Calculations on a 2D sheet of InS (indium(II) sulfide) (R3m) (2-layer) with PBE+D3(BJ) yield a mean distance to the nearest neighbour of 2.537 Å, a height between the outermost atoms of 13.24 Å and a mean spacing of the layers of 8.051 Å.
Calculations on the (111) surface of cubic dimagnesium stannide (11.8 Å thick layer) with PBE yield a mean distance to the nearest neighbour of 2.891 Å, a distance between the film's outermost nuclei of 9.249 Å and a shortest distance between two atoms of 2.842 Å.
With PBE, we obtain for the (010) surface of Al5PAs3Sb (Imm2) (8.2 Å thick layer) a mean distance to the nearest neighbour of 2.454 Å, a distance between the film's outermost nuclei of 6.878 Å and a shortest distance between two atoms of 2.354 Å.
With PBEsol, we obtain for the (010) surface of Zr2NiZnGe2 (Immm) (5.7 Å thick layer) a mean distance to the nearest neighbour of 2.573 Å, a distance between the film's outermost nuclei of 4.113 Å and a shortest distance between two atoms of 2.466 Å.
With PBE, we obtain for the (100) surface of Mg3F2Br4 (I4/mmm) (7.8 Å film) a mean distance to the nearest neighbour of 2.277 Å, a distance between the film's outermost nuclei of 7.953 Å and a shortest distance between two atoms of 1.905 Å.
Calculations on the (110) surface of chalcopyrite CdSnAs2 (I-42d) (8.6 Å film) with PBEsol yield a mean distance to the nearest neighbour of 2.598 Å, a distance between the film's outermost nuclei of 7.331 Å and a shortest distance between two atoms of 2.535 Å.
Calculations on the (0001) surface of C40 tungsten silicide (11.0 Å thick layer) with PBEsol yield a mean distance to the nearest neighbour of 2.495 Å, a distance between the film's outermost nuclei of 8.942 Å and a shortest distance between two atoms of 2.427 Å.
With PBE, we obtain for the (010) surface of SnSi3CGe3 (Cm) (9.5 Å thick layer) a mean distance to the nearest neighbour of 2.195 Å, a distance between the film's outermost nuclei of 8.652 Å and a shortest distance between two atoms of 1.792 Å.